| Formula | Case | Theory | Remark | Activation barrier (from the adsorbed state) [eV] | Transition-state energy (relative to the separated reactants) [eV] | Reverse barrier (from the adsorbed products) [eV] |
|---|---|---|---|---|---|---|
| α-cristobalite SiO2(101) with 4.9 single silanols per nm² | reaction O-H* + POCl3 → O-POCl2* + HCl (first ligand exchange), 1.63 nm² cell | HSE06-D3(BJ)//r2SCAN+rVV10 with a CCSD(T) cluster correction | r2SCAN+rVV10 missed its lab check on barriers | 1.74 | 1.01 | 2.45 |